GaIn₃N₄ [R-3m]
functional: r2SCAN
ρ_calc: 8.232 g/cm3
average distance from each atom to its closest neighbor: 2.263 angstrom
lattice constant a: 3.222 angstrom
lattice constant c: 31.65 angstrom
mean distance between the indium site and the 6 closest atoms: 2.311 angstrom

TiPtAg [I4mm]
functional: r2SCAN
ρ_calc: 12.02 g/cm3
average distance from each atom to its closest neighbor: 2.691 angstrom
lattice constant a: 3.340 angstrom
lattice constant c: 8.691 angstrom
mean distance between the platinum site and the 9 closest atoms: 2.747 angstrom

Li₂MgTiSe₄ [P2/m]
functional: r2SCAN
ρ_calc: 4.273 g/cm3
average distance from each atom to its closest neighbor: 2.632 angstrom
lattice constant a: 6.568 angstrom
lattice constant b: 3.759 angstrom
lattice constant c: 6.678 angstrom
β angle of the conventional unit cell: 108.6 degrees

B11 TiAu [P4/nmm]
functional: r2SCAN
ρ_calc: 12.08 g/cm3
average distance from each atom to its closest neighbor: 2.720 angstrom
lattice constant a: 3.324 angstrom
lattice constant c: 6.093 angstrom
mean distance between the titanium site and the 12 closest atoms: 2.926 angstrom
lab value: a = 3.33 Å (TiCu type (B11), room-temperature phase)

B₃P₂N [Cmcm]
functional: r²SCAN+rVV10
ρ_calc: 2.208 g/cm3
average distance from each atom to its closest neighbor: 1.590 angstrom
lattice constant a: 8.937 angstrom
lattice constant b: 5.151 angstrom
lattice constant c: 7.083 angstrom
mean separation ⟨d⟩ between nitrogen and its 3 closest neighbors: 1.455 angstrom

MgAgF3 [R-3]
functional: r2SCAN
ρ_calc: 4.711 g/cm3
average distance from each atom to its closest neighbor: 2.055 angstrom
lattice constant a: 5.291 angstrom
lattice constant c: 16.50 angstrom
mean distance between the fluorine site and the 3 closest atoms: 2.123 angstrom

B2 PdAl [Pm-3m]
functional: r2SCAN
ρ_calc: 7.799 g/cm3
average distance from each atom to its closest neighbor: 2.642 angstrom
lattice constant a: 3.051 angstrom
mean distance between the aluminum site and the 8 closest atoms: 2.642 angstrom
lab value: density = 7.812 g/cm³ (cubic, phase stable above 1128 K, X-ray), a = 3.03 Å (B2, phase stable above 700 C)

ZrCu2Ga [P4/mmm]
functional: r2SCAN
ρ_calc: 7.751 g/cm3
average distance from each atom to its closest neighbor: 2.775 angstrom
lattice constant a: 4.011 angstrom
lattice constant c: 3.835 angstrom
mean distance between the copper site and the 12 closest atoms: 2.795 angstrom

Sn₄Se₇S [R3m]
functional: r²SCAN+rVV10
ρ_calc: 5.559 g/cm3
average distance from each atom to its closest neighbor: 2.670 angstrom
lattice constant a: 7.608 angstrom
lattice constant c: 18.95 angstrom
mean separation ⟨d⟩ between selenium and its 3 closest neighbors: 2.707 angstrom
mean separation ⟨d⟩ between sulfur and its 3 closest neighbors: 2.604 angstrom

CsKAuSb [Ama2]
functional: r2SCAN
ρ_calc: 5.247 g/cm3
average distance from each atom to its closest neighbor: 3.126 angstrom
lattice constant a: 7.056 angstrom
lattice constant b: 7.877 angstrom
lattice constant c: 11.18 angstrom
mean separation ⟨d⟩ between cesium and its 15 closest neighbors: 4.083 angstrom

Mo₃AlGa₂Sb₃ [Fmm2]
functional: r2SCAN
ρ_calc: 8.816 g/cm3
average distance from each atom to its closest neighbor: 2.770 angstrom
lattice constant a: 4.891 angstrom
lattice constant b: 14.68 angstrom
lattice constant c: 8.602 angstrom
mean separation ⟨d⟩ between aluminum and its 10 closest neighbors: 2.843 angstrom

CuAlGe [F-43m]
functional: PBEsol
ρ_calc: 5.466 g/cm3
average distance from each atom to its closest neighbor: 2.525 angstrom
lattice constant a: 5.831 angstrom
mean distance between the copper site and the 4 closest atoms: 2.525 angstrom